DFT results

According to vdW-DF-cx, Tl2LiAgIBrCl2 (Pmm2) has a volume of 28.8 Å³ per atom.
According to DFT (LDA), S substituting for Te in rock-salt GaTe (Fm-3m) (1 in 27) (remark: doubtful) has a density of states within about 0.4 eV of the Fermi level of 0.457 states/eV per atom.
At the r2SCAN+D3(BJ) level, LiAlSi2O6 (C222) (remark: doubtful: it includes the strain energy of another functional's geometry) shows a formation energy of -2.97 eV per atom. In experiments on LiAlSi2O6 (α spodumene, C2/c), the formation enthalpy is -730.1 kcal/mol, or -3.166 eV/atom (298 K).
At the r2SCAN+D3(BJ) level, a neutral vacancy on the Te sublattice (VTe) (5-fold site) in beta-TeI (supercell size: 24 atoms) shows a mean outward shift of the defect site's first shell of neighbours of -0.037 Å and a largest shift of a host atom of 0.383 Å.